Computed values

## SiTe2 (Pa-3), +0.8% uniaxial strain along [111]
OFR2 results
volume per atom: 25.6 Å3/atom

## hexagonal Mn₂Ge (P6₃/mmc), +0.75% biaxial strain in the (0001) plane
MS2 results
magnetic moment: 1.24 μ_B/atom

## trigonal Pt₃Zn₂Sn (P-3m1)
PET-OMat-S (machine-learned potential) results
remark: without LO-TO splitting
highest Γ-point phonon frequency: 174 1/cm

## monoclinic C₁₆H₁₁BrO (P2₁/c), at 2 GPa
HSE06+D3 results
theoretical min. direct gap: 2.578 eV
hole eff. mass (directional harmonic avg.): 2.873 m_e